Calculated properties

| formula | symmetry | method | calculated density [g/cm³] | formation energy ΔE_cp relative to the most competing phases [meV atom⁻¹] | cohesive energy (E_coh) [eV atom⁻¹] | electronic density of states at the Fermi level N(E_F) [per eV per atom] |
|---|---|---|---|---|---|---|
| strontium nickel arsenide (SrNi₄As₂) | R3̄m | r²SCAN | 7.23 | 43 | 4.24 | 0.59 |
| cerium nickel carbide (Ce₂Ni₅C₃) | P4/mbm | r²SCAN | 7.57 | -4 | 5.71 | 0.72 |